## the gas-phase silylation Pt(MeCp)(CH3)3 + Si2H6 → Pt(MeCp)(SiH3)(CH3)2 + SiH3CH3
PBE0-D3(BJ)//ωB97X-D3(BJ) results
remark: not checked against measurements
reaction enthalpy at 298 K: -114.3 kJ/mol